{"compound": "AgNbZr", "space_group": "I4mm, no. 107", "system": "same cell size and shape as HfZrAg", "method": "r2SCAN meta-GGA", "basal-plane resistivity scaling figure of merit (ρ0λ) [10⁻¹⁶ Ω m²]": 8.661, "ρ0λ along c [10⁻¹⁶ Ω m²]": 10.98}
{"compound": "Ge4Se3SnTe2", "space_group": "R3m, no. 160", "method": "GW (G₀W₀@r2SCAN)", "calculated minimum direct energy gap [eV]": 0.723}
{"compound": "Ac2INTe", "space_group": "C2/m, no. 12", "method": "r2SCAN meta-GGA", "formation energy [eV/atom]": -1.80}
{"compound": "AgCuMn2O4", "space_group": "P-6m2, no. 187", "method": "DFT (PBEsol)", "remark": "not the ground state", "magnetization M [Bohr magnetons per atom]": 1.00}
{"compound": "CuPd5Ti2", "space_group": "I4/mmm, no. 139", "system": "-2.4% isotropic strain within the (001) plane", "method": "CHGNet 0.3.0 (machine-learned potential)", "remark": "without LO-TO splitting", "maximum zone-center phonon frequency (no LO-TO splitting) [cm⁻¹]": 202}
{"compound": "Li2Ni4AsP3", "space_group": "Amm2", "method": "r2SCAN meta-GGA", "aggregate compressional wave velocity VP [km s⁻¹]": 5.729, "polycrystalline transverse sound velocity [km s⁻¹]": 2.691, "θD from the mean sound velocity [K]": 380.4}
{"compound": "Ge2N2O", "space_group": "Cmc2_1, no. 36", "system": "-0.8% isotropic strain within the (001) plane", "method": "r2SCAN meta-GGA", "static relative permittivity": 7.1}
{"compound": "Hf6N2O", "space_group": "P-31m", "method": "DFT (PBEsol)", "density of states N(E) averaged over approximately EF ± 0.2 eV [states/eV per atom]": 0.655, "Voigt–Reuss–Hill shear modulus [GPa]": 113.7, "Hill-averaged Young's modulus [GPa]": 284.6, "elastic stiffness c11 [GPa]": 365.6, "elastic stiffness c12 [GPa]": 88.79, "elastic stiffness c13 [GPa]": 111.0}